DFT results

Q: What does PBE+U give for CrBSnO5 (space group P3121)?
A: The largest spin moment on one atom is 1.140 μB.